Computed values

With OFR2, we obtain for a neutral Hf-on-Y antisite in Y-Hf-Ir compound Y$_2$HfIr$_3$ in P4/mmm, #123 (24-atom cell) a density of states within about 0.4 eV of the Fermi energy of 0.561 states/eV per atom.

Calculations on FrPbSb in C2/m with HSE06 hybrid DFT yield a density of states within about 0.4 eV of the Fermi energy of 0.138 states/eV per atom.

Calculations on the Sr-Ag-Sn compound Sr$_2$Ag$_6$Sn in P$\bar{3}$m1, #164 with PET-MAD-S 1.6 (machine-learned potential) yield a C$_{44}$ of 17.58 GPa, a Poisson's ratio (Hill) of 0.399, a longitudinal sound velocity v$_l$ (polycrystalline) of 3.082 km s⁻¹, a transverse sound velocity v$_t$ of the polycrystalline aggregate of 1.264 km s⁻¹ and a θ$_D$ from the mean sound velocity of 149.6 K.

With TM, we obtain for strontium molybdenum nickel phosphide (SrMoNiP$_2$) in I$\bar{4}$m2, #119 (remark: doubtful: it includes the strain energy of another functional's geometry) a formation energy of -0.77 eV atom⁻¹.

Calculations on a neutral O interstitial in ZrTa3C4 in R-3m (32-atom cell) with mBEEF yield a density of states within about 0.4 eV of the Fermi energy of 0.275 states/eV per atom.

With PET-OMat-S (machine-learned potential), we obtain for niobium thallium fluoride (NbTl$_2$F$_4$) in Fmmm, #69 a cell volume per atom of 23.9 A^3/atom.

Calculations on FeRhPd in P4/nmm with PET-OMat-S (machine-learned potential) (remark: without LO-TO splitting) yield a highest-frequency Γ mode without LO–TO splitting of 283 1/cm.

With GGA-PBEsol, we obtain for a (11$\bar{2}$0) slab of silver manganese selenide (AgMnSe$_2$) in R3m, #160 (5.5 Å film) (remark: not the ground state) a surface energy per unit area of 0.40 J/m^2.

With PET-OMat-S (machine-learned potential), we obtain for a neutral Al-on-Ga antisite (next to 1 As and 3 P) in Al$_5$Ga$_3$P$_4$As$_4$ in R3m, #160 (48-atom cell, from the pure elements) an energy of formation of -0.39 eV.

Calculations on a neutral F vacancy (3-fold site) in orthorhombic bismuth(III) fluoride (32-atom cell) with r²SCAN+D3(BJ)-ATM (remark: doubtful: it relaxed to a cell whose proportions differ from the given one's by over 8%) yield a total spin magnetic moment of the cell of 1 Bohr magnetons and a highest spin magnetic moment among all atomic sites of 0.162 Bohr magnetons.

With HISS, we obtain for calcium manganese gallium germanide (Ca$_3$MnGa$_3$Ge$_2$) in P$\bar{6}$2m, #189 a calculated VBM–CBM gap of 0.00 eV.

Calculations on a (010) slab of Fe-Co compound FeCo$_5$ in Cmmm, #65 (21.0 Å film) with GGA-PBEsol yield a density of states within about 0.2 eV of the Fermi energy of 1.100 states/eV per atom, a spin polarisation near the Fermi level of -65.98 % and a highest spin magnetic moment among all atomic sites of 2.605 Bohr magnetons.

With r2SCAN meta-GGA, we obtain for a neutral Ti vacancy (site 4 of 4) in Ti-Ru-Ni-Al compound Ti$_4$Ru$_2$NiAl$_9$ in P4mm, #99 (32-atom cell, from the pure elements) an energy of formation of 1.97 eV.

Calculations on In incorporated on the Si sublattice (4-fold site) in calcium rhodium aluminum silicide (Ca$_2$Rh$_4$AlSi$_3$) in C222, #21 (1 in 9) with r²SCAN+SOC yield a density of states within about 0.4 eV of the Fermi energy of 0.405 states/eV per atom.

With rVV10, we obtain for a free-standing 2D crystal of platinum tantalum selenide (PtTa$_2$Se$_6$) in C2/m, #12 (1 layer) a calculated VBM–CBM gap of 0.00 eV.

With GW (G0W0@r²SCAN), we obtain for Ca$_2$AsI in R$\bar{3}$m, #166 a calculated direct gap E$_g$,dir of 3.128 eV.

With GGA-PBEsol, we obtain for NbTaSi$_3$C$_5$ in P3m1, #156 a density of states within about 0.4 eV of the Fermi energy of 0.339 states/eV per atom.

Calculations on EuCu2Al in C2/m with GGA-PBEsol yield an a-axis lattice constant of 7.322 Å, a unit cell dimension b of 4.228 Å, a unit-cell edge length c of 5.475 Å, a calculated density of 6.698 g/cc, an average nearest-neighbor distance of 2.573 Å and an average distance from Eu to its 14 nearest neighbors of 3.254 Å.

Calculations on Si substituting for Sb in A15 V3Sb in Pm-3n (1 in 8) with GGA-PBEsol yield a ΔE$_{sub}$ of -0.89 eV.

Calculations on Cu3N in Pm-3m with WC yield a calculated energy of the lowest unoccupied state relative to the highest occupied state of 0.096 eV.

Calculations on Hf4O2N3 in Cm with MACE-MPA-0 (machine-learned potential) yield a formation energy of -2.23 eV atom⁻¹.

With HSE06+D3(BJ), we obtain for SnHf$_2$S$_5$Se in Cm, #8 a calculated direct gap E$_g$,dir of 1.861 eV.

Calculations on Pb substituting for Li (site 2 of 5) in Li4WO5 in P-1 (1 in 16) with r2SCAN meta-GGA yield a total spin magnetic moment of the cell of 1 Bohr magnetons and a highest spin magnetic moment among all atomic sites of 0.128 Bohr magnetons.

Calculations on a (110) slab of Gd-Ag-Zn compound Gd$_2$AgZn in P4/mmm, #123 (7.6 Å film) with PBEsol+U+SOC (remark: doubtful: it includes the strain energy of another functional's geometry) yield a surface energy per unit area of 1.12 J/m^2.